DFT results

## Mg2OSc6 (111) surface [No. 225], 5.2 Å film
HSE results
N(E) within ~0.2 eV of E_F: 1.266 states/eV per atom

## BaMg2Sn2 (100) surface [No. 129], 7.3 Å film
HSE results
N(E) within ~0.2 eV of E_F: 0.286 states/eV per atom

## Ru4V5W (110) surface [No. 123], 4.2 Å film
r²SCAN results
remark: doubtful
N(E) within ~0.2 eV of E_F: 0.931 states/eV per atom

## LaScP2 [R-3m]
WC results
N(E) within ~0.2 eV of E_F: 0.146 states/eV per atom

## C6NbSc3Ta2, (010) slab, about 14 Å thick ({11-20} on the underlying hexagonal axes), with Zr for the outermost Sc
r²SCAN results
N(E) within ~0.2 eV of E_F: 0.252 states/eV per atom

## CaRuRhC2 [I-4m2], (100) surface, 3.7 Å film
GGA-PBEsol results
N(E) within ~0.2 eV of E_F: 0.490 states/eV per atom

## PdSi3Sr (100) surface [No. 107], 10.7 Å film
GGA-PBEsol results
remark: doubtful
N(E) within ~0.2 eV of E_F: 0.369 states/eV per atom

## Au3KSn3 (100) surface [No. 59], 11.6 Å film
GGA-PBEsol results
N(E) within ~0.2 eV of E_F: 0.362 states/eV per atom

## AuTiZn2 (110) surface [No. 225], 4.4 Å film
r²SCAN results
N(E) within ~0.2 eV of E_F: 0.941 states/eV per atom

## BaPtPdAl2 [Cmme], (110) surface, 8.9 Å film
v2-sregTM results
N(E) within ~0.2 eV of E_F: 0.520 states/eV per atom

## Ge2Pd2Tb [No. 139]
GGA-PBEsol results
N(E) within ~0.2 eV of E_F: 1.833 states/eV per atom
near-E_F spin polarization: -71.61 %
maximum local spin moment: 5.859 μB
expt.: ordered moment = 8.4 μB (for Tb)

## FeGaHfRu (110) surface [No. 216], 8.6 Å film
HISS results
N(E) within ~0.2 eV of E_F: 0.303 states/eV per atom
near-E_F spin polarization: -16.02 %
maximum local spin moment: 3.027 μB

## Se4Ti5 (110) surface [No. 87], 20.3 Å film
GGA-PBEsol results
N(E) within ~0.2 eV of E_F: 0.672 states/eV per atom

## B2W [No. 166]
vdW-DF3-opt2 results
N(E) within ~0.2 eV of E_F: 0.301 states/eV per atom

## orthorhombic Co2Si (110) surface, 4.4 Å film
r²SCAN results
remark: doubtful: the average over energy may be far from the value at the Fermi level itself, and can even change the other way
N(E) within ~0.2 eV of E_F: 0.564 states/eV per atom

## La2Sr [No. 139]
WC results
N(E) within ~0.2 eV of E_F: 1.286 states/eV per atom
⟨v_F⟩: 2.736 10⁵ m/s

## La2Pd2Cu [Immm]
r²SCAN results
N(E) within ~0.2 eV of E_F: 0.732 states/eV per atom
arithmetic mean of the Voigt and Reuss shear moduli: 17.67 GPa
Young's modulus (Voigt–Reuss–Hill average): 49.49 GPa
Hill-averaged Poisson ratio: 0.400
polycrystalline longitudinal elastic wave velocity v_l: 3.583 km/s
isotropic aggregate V_S: 1.462 km/s

## AgPt8 (0001) surface [No. 162], 20.4 Å film
GGA-PBEsol results
N(E) within ~0.2 eV of E_F: 1.551 states/eV per atom

## Ba2InZn (110) surface [No. 225], 8.7 Å film
r2SCAN+SOC results
N(E) within ~0.2 eV of E_F: 0.929 states/eV per atom

## LiO3Ru (11-20) surface [No. 161], 5.0 Å film
r²SCAN results
N(E) within ~0.2 eV of E_F: 0.543 states/eV per atom

## Cu2GaPdSc4 (10-10) surface [No. 166], 6.6 Å film
GAM results
N(E) within ~0.2 eV of E_F: 0.932 states/eV per atom

## Pd4BiAs3 [Imm2], (010) surface, 6.0 Å film
HSE12s results
N(E) within ~0.2 eV of E_F: 0.575 states/eV per atom

## AlGa2Pt2 (11-20) surface [No. 164], 12.7 Å film
HSE results
N(E) within ~0.2 eV of E_F: 0.257 states/eV per atom

## Ag4Al3 (001) surface [No. 12], 13.0 Å film
HSE results
N(E) within ~0.2 eV of E_F: 0.253 states/eV per atom

## Sc3Te4 (110) surface [No. 12], 7.8 Å film
LDA results
N(E) within ~0.2 eV of E_F: 0.688 states/eV per atom

## ZrNb2WN4 [P3m1], (11-20) surface, 7.4 Å film
GGA-PBEsol results
N(E) within ~0.2 eV of E_F: 0.500 states/eV per atom

## MoPt2Si2Ge [Pmc21], (010) surface, 9.3 Å film
r2SCAN+D3(BJ)-ATM+SOC results
N(E) within ~0.2 eV of E_F: 0.472 states/eV per atom

## Rh4InSn6 [I-42m], (100) surface, 10.3 Å film
vdW-DF2 results
N(E) within ~0.2 eV of E_F: 0.482 states/eV per atom

## AgNiPt2 [No. 166]
GGA-PBEsol results
N(E) within ~0.2 eV of E_F: 1.173 states/eV per atom
⟨v_F⟩: 3.206 10⁵ m/s
near-E_F spin polarization: -62.03 %
arithmetic mean of the Voigt and Reuss shear moduli: 73.08 GPa
Young's modulus (Voigt–Reuss–Hill average): 197.2 GPa
elastic tensor component C11: 361.8 GPa

## AlTa2 (101) surface [No. 140], 9.9 Å film
GGA-PBEsol results
N(E) within ~0.2 eV of E_F: 0.835 states/eV per atom

## BaPdSiGe2 [I4mm]
GGA-PBEsol results
N(E) within ~0.2 eV of E_F: 0.379 states/eV per atom
arithmetic mean of the Voigt and Reuss shear moduli: 44.59 GPa
Young's modulus (Voigt–Reuss–Hill average): 113.7 GPa
elastic tensor component C11: 135.8 GPa
elastic tensor component C12: 55.09 GPa
elastic tensor component C13: 60.72 GPa

## Rh4Ru (001) surface [No. 87], 5.7 Å film
mBEEF results
N(E) within ~0.2 eV of E_F: 1.415 states/eV per atom